Formula	Space group	Theory	Remark	Result
trigonal CoAgSn2	P-3m1, No. 164	PET-OMat-S (machine-learned potential)	-	shear modulus (Hill average) 26.45 GPa; Young's modulus (Hill average) 71.20 GPa; elastic constant C11 111.8 GPa; elastic constant C12 67.81 GPa; elastic constant C13 52.37 GPa; elastic constant C33 124.0 GPa
LaIrAl3	I4mm	SevenNet-0 (machine-learned potential)	doubtful: it relaxed to a cell whose proportions differ from the given one's by over 8%	shear modulus (Hill average) 24.76 GPa; Young's modulus (Hill average) 68.87 GPa; elastic constant C11 136.1 GPa; elastic constant C12 71.88 GPa; elastic constant C13 98.45 GPa; elastic constant C33 149.8 GPa
HfTaNbIr	F-43m	PET-OMAD-S (machine-learned potential)	-	shear modulus (Hill average) 80.67 GPa; Young's modulus (Hill average) 213.0 GPa; elastic constant C11 323.0 GPa; elastic constant C12 134.2 GPa; elastic constant C44 72.64 GPa; Poisson's ratio (Hill average) 0.320
cubic Fr2MoCuI6	Fm-3m, No. 225	DFT (PBEsol)	not the ground state	shear modulus (Hill average) 8.26 GPa; Young's modulus (Hill average) 22.58 GPa; elastic constant C11 32.97 GPa; elastic constant C12 26.11 GPa; elastic constant C44 14.67 GPa; largest spin moment on one atom 2.393 μB